DFT results

We ran DFT (PBEsol) on a neutral missing Se atom (v(Se)) (site 1 of 3) in Sc5TeSe5 [P-1] (33-atom cell) and found that its DOS within ~0.4 eV of E_F is 0.567 states/eV per atom.
When a neutral missing Ga atom (v(Ga)) (site 2 of 4) in Ga4N3P [R3m] (32-atom cell) is calculated with rev-vdW-DF2, the DOS within ~0.4 eV of E_F is 0.200 states/eV per atom.
When PdPt7Ge2Si6 [Pm] is calculated with MS1, the DOS within ~0.4 eV of E_F is 0.261 states/eV per atom.
When B substituting for C in Ti6C2O [P42/mnm] (12.5% B) is calculated with DFT (r2SCAN), the DOS within ~0.4 eV of E_F is 0.544 states/eV per atom.
When Cr6MgP4 [P-6m2] is calculated with DFT (LDA), the DOS within ~0.4 eV of E_F is 0.995 states/eV per atom, the near-E_F spin polarization is -4.58 % and the largest on-site spin moment is 0.689 Bohr magnetons.
We ran r²SCAN+SOC on a neutral missing Au atom (v(Au)) (next to 8 Au, 1 Ba and 5 Pd) in Au7Pd5Ba [C2] (26-atom cell) and found that its DOS within ~0.4 eV of E_F is 0.498 states/eV per atom.
We ran hybrid DFT (HSE06) on a Pb substitutional on Ag (Pb(Ag)) in GaAg2Ba4 [R-3m] (1 in 8) and found that its DOS within ~0.4 eV of E_F is 0.680 states/eV per atom.
When neutral interstitial H (H(i)) in In5AgCa2 [I4/mmm] (32-atom cell) is calculated with hybrid DFT (HSE06), the DOS within ~0.4 eV of E_F is 0.369 states/eV per atom.
We ran hybrid DFT (HSE06) on AgBa2O3 [Immm] and found that its DOS within ~0.4 eV of E_F is 0.093 states/eV per atom.
We ran LDA (VWN) on Al4NiCoRu2 [Cmmm] and found that its DOS within ~0.4 eV of E_F is 0.383 states/eV per atom.
When the neutral In self-interstitial (In(i)) in InHf4C2As [P-6m2] (32-atom cell) is calculated with hybrid DFT (HSE06), the DOS within ~0.4 eV of E_F is 0.189 states/eV per atom.
When Zr substituting for Nb in Hf2NbC3 [P-3m1] (1 in 4) is calculated with BEEF-vdW, the DOS within ~0.4 eV of E_F is 0.231 states/eV per atom.
When a neutral Mg antisite on the Ir site (Mg(Ir)) (6-fold site) in Ir2Mg [P6_3/mmc] (36-atom cell) is calculated with optPBE-vdW, the DOS within ~0.4 eV of E_F is 0.712 states/eV per atom.
We ran optB88-vdW on Cu4Ni4Sr3 [I-42m] and found that its DOS within ~0.4 eV of E_F is 0.735 states/eV per atom.
We ran DFT (PBEsol) on SnTa3 [Pm-3n] and found that its DOS within ~0.4 eV of E_F is 0.974 states/eV per atom.
We ran HSE03 on a Cu substitutional on Ta (Cu(Ta)) (site 2 of 2) in 4Hb-tantalum diselenide (1 in 12) and found that its DOS within ~0.4 eV of E_F is 0.462 states/eV per atom.
We ran BEEF-vdW on Hf3Ge [P1] and found that its DOS within ~0.4 eV of E_F is 0.871 states/eV per atom.
We ran DFT (r2SCAN) on a Re substitutional on W (Re(W)) in WAs2 (tungsten diarsenide) [C2/m] (1 in 12) and found that its DOS within ~0.4 eV of E_F is 0.364 states/eV per atom.
When GaTi2C MAX phase [P6_3/mmc] is calculated with optPBE-vdW, the DOS within ~0.4 eV of E_F is 0.402 states/eV per atom.
We ran r²SCAN+D3(BJ)-ATM on a Nb substitutional on Mo (Nb(Mo)) in Mo2TaVO10 [P4mm] (1 in 4) and found that its DOS within ~0.4 eV of E_F is 0.201 states/eV per atom, its near-E_F spin polarization is 3.53 %, its total spin magnetic moment of the cell is 2.07 Bohr magnetons and its largest on-site spin moment is 0.737 Bohr magnetons.
We ran DFT (PBEsol) on a neutral missing Sn atom (v(Sn)) in SnInZr2 [P4/mmm] (32-atom cell) and found that its DOS within ~0.4 eV of E_F is 0.641 states/eV per atom.
We ran DFT (LDA) on a neutral missing Pd atom (v(Pd)) in PdPtBa4Br2 [P2/m] (32-atom cell) and found that its DOS within ~0.4 eV of E_F is 0.537 states/eV per atom.
We ran r²SCAN+SOC on a Mo substitutional on Ge (Mo(Ge)) in Hf5Ge3 [P6_3/mcm] (1 in 12) and found that its DOS within ~0.4 eV of E_F is 0.547 states/eV per atom.
When a neutral Ca antisite on the Rh site (Ca(Rh)) in Rh2CaB2 [Fddd] (30-atom cell) is calculated with DFT (r2SCAN), the DOS within ~0.4 eV of E_F is 0.303 states/eV per atom.
We ran r²SCAN+rVV10 on a Sn substitutional on Ge (Sn(Ge)) (4-fold site) in GeS (germanium monosulfide) [Amm2] (1 in 12) and found that its DOS within ~0.4 eV of E_F is 0.068 states/eV per atom.
When a neutral Zr antisite on the Ba site (Zr(Ba)) in ZrLaBa2O6 [C2/m] (30-atom cell) is calculated with DFT (PBEsol), the DOS within ~0.4 eV of E_F is 0.634 states/eV per atom.
We ran r²SCAN+D3(BJ)-ATM on IrO2 [Pa-3] and found that its DOS within ~0.4 eV of E_F is 0.611 states/eV per atom.
We ran r²SCAN+SOC on a Pt substitutional (Pt(Sb)) in rhombohedral antimony [R-3m] (1 in 32) and found that its DOS within ~0.4 eV of E_F is 0.303 states/eV per atom.
When a neutral Pu vacancy in PuAl3 [Pm-3m] (32-atom cell) is calculated with LDA+SOC (remark: not the ground state), the DOS within ~0.4 eV of E_F is 1.344 states/eV per atom, the total spin magnetic moment of the cell is 31.95 Bohr magnetons, the largest on-site spin moment is 4.343 Bohr magnetons and the maximum absolute local orbital moment is 2.579 Bohr magnetons.
We ran HSE03+SOC on a W substitutional on Cr (W(Cr)) (site 1 of 2) in Cr3C2 (chrome carbide) [Cmcm] (1 in 18) and found that its DOS within ~0.4 eV of E_F is 0.544 states/eV per atom.
When a neutral Si antisite on the Ni site (Si(Ni)) (site 3 of 5) in Ni14FeSi [P4/mmm] (32-atom cell) is calculated with DFT (r2SCAN), the DOS within ~0.4 eV of E_F is 0.915 states/eV per atom, the near-E_F spin polarization is -59.52 %, the total spin magnetic moment of the cell is 21.11 Bohr magnetons and the largest on-site spin moment is 3.160 Bohr magnetons.
When CrMoAs2P2 [Cm] is calculated with r²SCAN+rVV10, the DOS within ~0.4 eV of E_F is 0.343 states/eV per atom and the mixing energy relative to MoCrAs4 and MoCrP4 in the Cm structure is 15.60 meV per atom.